Computed values

compound, symmetry, method, shear modulus [GPa], Young's modulus [GPa], lab value
IrMoO6, Pn-3, r²SCAN+U, 87, 168, -
Co2NiIr3, P-62m, DFT (r2SCAN), 145, 372, -
Mg4(BH4)(BO3)2F, "P2_1/c, no. 14", r²SCAN+rVV10, 45, 116, -
tungsten dioxide (WO2), "P4_2/mnm, no. 136", r²SCAN+U, 99, 264, -
hexagonal titanium diboride, -, DFT (r2SCAN), 266.4, 596, "shear modulus = 263 GPa, Young's modulus = 540 GPa (ceramic, density 4.5 g/cm3)"
Mg2Cd4Ge3, "Immm, no. 71", r²SCAN+rVV10, 28, 73, -
Cu2InGaSe4, "I-4, no. 82", DFT (r2SCAN), 27, 72, -
CaLaNiFeO6, "Pc, no. 7", r²SCAN+U, 79, 205, -
Mn3B, "I-4, no. 82", DFT (r2SCAN), 117, 272, -
Fe5Co2, "R-3m, no. 166", DFT (r2SCAN), 109, 276, -
NaMnAs, "P4/nmm, no. 129", r²SCAN+rVV10, 29, 71, -
Cu2ZnO4, "I4_1/a, no. 88", DFT (r2SCAN), 56, 150, -